DFT results

With transition-state theory on rev-vdW-DF2//r2SCAN+rVV10, we obtain for the reaction Si-H* + Hf(NEtMe)4 → Si-Hf(NEtMe)3* + HNEtMe (ligand exchange on a hydrogen-ended surface) on H-passivated Si(111), one H per top Si (surface cell area 1.15 nm²) (remark: not checked against measurements; crowded by its periodic images; the products lie above the transition state) a log10 of the surface reaction rate constant in s⁻¹, starting from the adsorbed state, at 100 °C of 4.4, a log10 of the surface reaction rate constant in s⁻¹, starting from the adsorbed state, at 200 °C of 6.2, a log10 of the surface reaction rate constant in s⁻¹, starting from the adsorbed state, at 300 °C of 7.4 and a log10 of the surface reaction rate constant in s⁻¹, starting from the adsorbed state, at 400 °C of 8.2.

Calculations on the reaction O-SiHCl2* + H2O → O-SiHCl(OH)* + HCl (co-reactant's ligand exchange; following O-H* + SiHCl3 → O-SiHCl2* + HCl; the grafted Si is bonded to one O of the surface) on amorphous SiO2 with a surface OH concentration of 4.1 per nm² (surface cell area 1.45 nm²) with transition-state theory on rev-vdW-DF2//r2SCAN+rVV10 (remark: r2SCAN+rVV10 missed its lab check on barriers; one patch of a glass that a learned potential made) yield a log10 of the surface reaction rate constant in s⁻¹, starting from the adsorbed state, at 300 °C of 6.0 and a log10 of the surface reaction rate constant in s⁻¹, starting from the adsorbed state, at 400 °C of 6.7.

Calculations on the reaction SiH3CH3(g) → SiH2CH3* + H* (dissociative adsorption) at the two atoms of one dimer (bare Ge and bare Ge) on adsorbate-free Ge-terminated Si(001) surface with 2×1 periodicity (surface cell area 2.36 nm²) with transition-state theory on r2SCAN+rVV10 (remark: this method missed its lab check on barriers) yield a log10 of the surface reaction rate constant in s⁻¹, starting from the adsorbed state, at 800 °C of 9.6 and a log10 of the surface reaction rate constant in s⁻¹, starting from the adsorbed state, at 1000 °C of 10.0.